First-principles data

r²SCAN gives Tl2WO6 in P2/c a volume of 13.4 Å3/atom.
r²SCAN predicts that Ge2WO5 in P2_1/c, monoclinic has a volume of 12.0 Å3/atom.
r²SCAN predicts that In2WN4 in I-4, tetragonal has a ρ of 6.76 g/cm^3, an energy relative to the most stable decomposition products of 170 meV atom⁻¹ and a cohesive energy Ec of 4.65 eV atom⁻¹.
AFQMC on cohesion (against r²SCAN+rVV10) gives BaInBi in P3m1, trigonal an AFQMC correction to the cohesive energy of -0.19 eV atom⁻¹.